DFT (PBEsol) gives SrPtSn₃ (Fmm2) an elastic Debye temperature of 169.4 K.
PET-OMat-S (machine-learned potential) predicts that MoCu₄Ni₃ (Pmm2) has an elastic Debye temperature of 371.3 K.
DFT (PBEsol) predicts that SrSn₂Se₃ (Pmc2₁) has an elastic Debye temperature of 201.3 K.
MACE-MPA-0 (machine-learned potential) gives CrW₅Os₂S₈ (P1) an elastic Debye temperature of 284.0 K.
DFT (PBEsol) gives TaNi₂Au (Fmmm) an elastic Debye temperature of 278.1 K.
DFT (PBEsol) gives Th₂PAsO (P2/m) an elastic Debye temperature of 191.7 K.
DFT (PBEsol) gives Zr₅NbC₆ (C2/m) an elastic Debye temperature of 735.3 K.
DFT (PBEsol) predicts that Ga₅Sb₃Se₃ (Pmm2) has an elastic Debye temperature of 207.3 K.